First-principles data

F + RhH(CO)4 → HF + Rh(CO)4 (abstraction, gas phase) | transition-state theory with Eckart tunneling on PW6B95-D3(BJ)//ωB97X-D3(BJ) (remark: not checked against measurements; in ωB97M-V at 300 °C it's limited by collisions, so only an upper bound; overstated, as the saddle lies below the reactants) | log10 k_HPL at 100 °C (k in cm³/molecule/s) -9.3 | log10 k_HPL at 200 °C (k in cm³/molecule/s) -9.2 | log10 k_HPL at 300 °C (k in cm³/molecule/s) -9.2 | log10 k_HPL at 400 °C (k in cm³/molecule/s) -9.1